* SiO2 on Si(110), Si atom (bonded to 3 O at 1.62 to 1.64 Å and 1 Si at 2.54 Å; 1.4 Å from the defect's centre; 2.2 Å into the amorphous SiO2 from the interface) at an O vacancy (charge 0; 0.9 Å into the amorphous SiO2 from the interface) in a stack: PBEsol ΔSCF on HSE06 geometries (remark: atoms' shifts narrowly missed their lab check; one small model of the interface; the frozen core made Si's shifts 12% too large in test molecules; includes this model's interface dipole) Si 2p core-level shift relative to the mean binding energy inside defect-free Si 2.58 eV, initial-state Si 2p CLS vs. the mean line of the defect-free Si interior 1.52 eV, Si 2p BE shift due to core-hole screening, relative to the mean line inside the Si in the absence of the defect 1.06 eV
* nitrogen substituting for oxygen near the interface of amorphous Al$_2$O$_3$ on amorphous InGa$_3$Zn$_2$O$_8$, site in the amorphous InGa$_3$Zn$_2$O$_8$ film, 1.1 Å off interface 1, bonds to 2 gallium and 1 indium: HSE06 hybrid DFT (remark: one site in one model; the glass itself may hold the carrier; includes a wider rearrangement of the stack; not converged with the cell's size; this method missed its lab check) (+2/-1) charge transition level above the a-Al$_2$O$_3$ VBM 1.90 eV, separation between the amorphous Al$_2$O$_3$ conduction-band edge and the +2/-1 trap level, E$_C$ − E$_t$ 3.54 eV
* m-HfO$_2$ (-101) slab in vacuum (P21/c, 8 cation layers), surface loading of 3 NH$_3$ for every 35 Å² of each face: one-shot HSE06 on r²SCAN+rVV10 orbitals and geometries (remark: this method missed its lab check; some molecules are loosely bound and turn easily; sensitive to the arrangement of H; the k-mesh can miss a band edge) ionization energy from the bulk VBM averaged over both surfaces 5.46 eV
* the reaction Ir(EtCp)(chd)* → Ir(cyclo[CH2CHCHCHCHCH])(EtCp)* + H* on Ir(111) precovered with 3.7 NH per nm², 1.61 nm² cell, chd: 1,3-cyclohexadiene: rev-vdW-DF2 (remark: this method missed its lab check on clean surfaces' barriers; the layer has a lower arrangement that the search missed; the search may have missed a lower arrangement of the layer) E$_{TS}$ − E$_{IS}$, with the adsorbed reactant as initial state 0.98 eV
* In-Ga-Zn oxide (amorphous, 1:2:1 metal atomic ratio), O atom (neighbours Ga at 1.85 Å (which has 4 O), Ga at 1.95 Å (4 O), Ga at 1.97 Å (4 O); 2.09 Å from the defect) at an O vacancy (charge +2; the missing O was bonded to 2 Ga and 1 Zn; nearest metals Ga at 1.9 Å, Zn at 2.3 Å, Ga at 2.6 Å, Zn at 3.2 Å and Zn at 3.2 Å), 1 eV broadening, energies calibrated against the measured ZnO peak: LAK with a full core hole on r²SCAN geometries (remark: not checked against measurements; a learned potential made the glass) σ$_{peak}$ (O K-edge absorption, 1st of 3 peaks) 1.14 Mb, O K-edge XANES peak height (absolute cross section, 2nd of 3 peaks) 0.79 Mb, photoabsorption cross-section σ at the 3rd of 3 O K-edge peaks 0.58 Mb
* N_2O≡Si• dangling bond with added Br, near the Si$_4$O$_5$N$_2$/Si(001) interface, depth in a-Si$_4$O$_5$N$_2$ = 1.9 Å, relative to interface 1: HSE06 hybrid DFT (remark: one site in one model; the site was built around H, so may be tight; a lower structure may be missing; not checked against measurements) binding energy with respect to atomic Br (positive = exothermic binding), q = 0 → 0 3.56 eV, binding energy relative to an isolated Br atom with the Fermi level at the Si valence band maximum (positive = bound) 2.43 eV, binding energy E$_b$ with respect to a free Br atom (E$_F$ at Si mid-gap, E$_b$ > 0 if bound) 2.99 eV, energy gained on binding a free bromine atom when the Fermi level lies at the conduction band minimum of silicon 3.56 eV
* SiH$_3$CH$_3$* dissociation to CH$_3$* and SiH$_3$* on Si-precovered, Si-terminated Mo$_3$Si(110) (8.9 added atoms/nm²), cell cross-section 1.35 nm^2: rev-vdW-DF2 (remark: this method missed its lab check on clean surfaces' barriers; the surface itself rearranges; it binds differently on the clean surface) ΔΔE_TS (covered − clean, each vs. gas phase) 1.53 eV
* Mn substituting for Al at the coincidence interface of Al3Sc(111) with Ta-terminated WC-type TaN(0001), substituting for Al 3.6 Å from the interface plane, one solute atom per 0.87 nm², matched at 1:4 surface cells, rotated by 0°, TaN strained by -1.6% and -1.6%: r2SCAN meta-GGA (remark: not checked against measurements; an idealized interface, with no sites tried inside the TaN) segregation energy relative to a substitutional site in bulk Al$_3$Sc (negative = favorable segregation) 0.29 eV
* SiH$_3$SiHSiH$_3$ on Ni-terminated δ-Ni$_2$Si(100) (b < a < c setting) with 13.4 Si nm⁻² preadsorbed, cell cross-section 1.05 nm^2: rev-vdW-DF2 (remark: the surface itself rearranges) minimum Si(ads)-Si(surf) bond distance 2.34 angstrom, longest Si-H bond length in the adsorbate 1.50 angstrom, Si–Si bond distance in the adsorbate 2.35 angstrom
* H$_2$ adsorbed on the Al-terminated (110) face of Al$_3$Ta after preadsorption of 8.6 CH$_3$ species per nm², cell cross-section 1.4 nm^2: rev-vdW-DF2 (remark: this method missed its lab check on clean surfaces; the layer has a lower arrangement that the search missed) ΔE$_{ads}$ (negative for stable adsorption) -0.06 eV, shift in adsorption energy vs. the clean surface (positive if weaker) 0.00 eV
* clean Mo(110) surface, surface Mo atom (bonded to 10 Mo, and to O and C of the adsorbate; level with the adsorbate-free surface's top heavy atom; one of 2 alike) beside intact adsorbed Co(CO)3(NO), coverage 0.89 × 10¹⁴ cm⁻²: PBEsol ΔSCF on r²SCAN+rVV10 geometries (remark: its lab check passed, but had no case like this) BE(Mo 3d5/2) relative to the Fermi edge with single-line experimental calibration 227.84 eV, Mo 3d5/2 core-level shift with respect to the substrate line -0.06 eV
* H$_2$O adsorbed on the Rh (100) facet: RPBE//rev-vdW-DF2 (remark: the same calculation in rev-vdW-DF2 missed its lab check) ΔE$_{ads}$ (negative for stable adsorption) -0.12 eV
* α-cristobalite SiO$_2$(101) with a single-silanol density of 4.9 nm⁻², band of the bend of OH bonded to Si (the lower in wavenumber of 2 such; 3 modes per cell) at the reacting site after the step In-O-H* + HfCl4 → In-O-HfCl3* + HCl (earlier: InMe3 binds at O-H and loses Me as CH4, then H2O replaces the grafted group's Me with OH, releasing CH4 (twice)), supercell cross-section 1.6 nm²: GGA-PBEsol (remark: not checked against measurements; another conformer than in r2SCAN+rVV10; the product may have lower forms; rough, from few k-points) total in-plane IR intensity per cell (both components added) 510 km/mol
* amorphous In-Ga-Zn oxide (In:Ga:Zn = 5:1:6), O atom (bonded to 2 In and 1 Zn; 3.92 Å from the defect) at an O vacancy holding two H (charge 0; as one H on metal and a hydroxyl; the missing O was bonded to 2 In and 1 Ga; nearest metals Ga at 1.9 Å, In at 2.3 Å, In at 2.5 Å, Zn at 3.2 Å and Zn at 3.8 Å): r2SCAN meta-GGA (remark: such values missed their lab check; a learned potential made the glass; it may ionize in a larger cell; the sign means little, as η is near 1) ¹⁷O quadrupolar coupling constant C_Q 4.68 MHz, asymmetry parameter η of the electric field gradient tensor 0.91
* (0001) face of hexagonal-phase La$_2$O$_3$ after hydroxylation, with OH at an areal density of 10.0 nm⁻², adsorbed product of the step O-Ti(NMe2)3* + H2O → O-Ti(NMe2)2(OH)* + HNMe2 (earlier: Ti(NMe2)4 binds at O-H and loses NMe2 as HNMe2), coverage 0.83 × 10¹⁴ cm⁻²: r²SCAN on r²SCAN+rVV10 geometries (remark: one of several forms of this termination; the surface is metastable, as it has a lower form; the product may have lower forms) vacuum level (VL) shift due to the adsorbate, referenced to the adsorbate-free surface 0.46 eV
* unsupported (100) nanosheet comprising 6 cationic layers of antipolar Pbca-Hf$_{0.5}$Zr$_{0.5}$O$_2$, indexing cell: 10.0 × 5.2 × 5.1 Å, cation order: alternating Hf/Zr planes, HCl coverage: 2 per 27 Å² cell on each face: r²SCAN+rVV10 (remark: not checked against measurements) surface energy σ (mean of both faces, relative to the crystal and free HCl at 0 K) -0.24 J/m2, ΔE vs. bulk m-phase (P21/c) and free HCl at 0 K -45.4 meV per cation, relative energy of the parent bulk polymorph, referenced to bulk monoclinic P21/c 21.6 meV per cation